DFT-r2SCAN run on Li₄Ti₅O₁₂ [#15] finished: energy gain on self-trapping of an excess electron = 0.35 eV, self-trapped electron level depth = 1.22 eV, E_CBM − E_level for an electron self-trapped on titanium = 1.22 eV
DFT-r2SCAN run on K3VO4 [P213] finished: energy gain on self-trapping of an excess electron = 1.23 eV, self-trapped electron level depth = 2.59 eV, E_CBM − E_level for an electron self-trapped on vanadium = 2.59 eV
DFT-r2SCAN run on beta-lithium orthotantalate finished: energy gain on self-trapping of an excess electron = 1.01 eV, self-trapped electron level depth = 2.45 eV, E_CBM − E_level for an electron self-trapped on tantalum = 2.45 eV
DFT-r2SCAN run on RbAcTiO₄ [#14] finished: energy gain on self-trapping of an excess electron = 1.02 eV, self-trapped electron level depth = 2.34 eV, E_CBM − E_level for an electron self-trapped on titanium = 2.34 eV
DFT-r2SCAN run on Rb₂GeTeO₆ [#146] finished: energy gain on self-trapping of an excess electron = 0.37 eV, self-trapped electron level depth = 1.76 eV
r2SCAN+rVV10 run on Hf(HPO3)2 [P-3m1] finished: energy gain on self-trapping of an excess electron = 0.13 eV, self-trapped electron level depth = 1.10 eV
DFT-r2SCAN run on Y₂Ta₂O₇Cl₂ [#12] (remark: no self-trapped carrier was found) finished: energy gain on self-trapping of an excess electron = 0.00 eV
DFT-r2SCAN run on KYTiO₄ [#62] finished: energy gain on self-trapping of an excess electron = 0.84 eV, self-trapped electron level depth = 2.12 eV, E_CBM − E_level for an electron self-trapped on titanium = 2.12 eV
DFT-r2SCAN run on aluminum molybdate [#148] finished: energy gain on self-trapping of an excess electron = 0.90 eV, self-trapped electron level depth = 2.06 eV, E_CBM − E_level for an electron self-trapped on molybdenum = 2.06 eV